Computed values

crystal  space group  case  functional  remark  μ_Cd in the PAW sphere at defect charge state q = +1 [Bohr magnetons]
3C-SiC  F-43m  Cd on Si's site  r2SCAN meta-GGA  the spin is unsure; this charge state isn't settled  0.21